## Cu2BeSiSe4 (I-4)
hybrid DFT (HSE06) results
calculated electronic band gap: 2.4 eV

## HfSCl (Pmmn)
HSE06+D3 results
calculated electronic band gap: 0.0 eV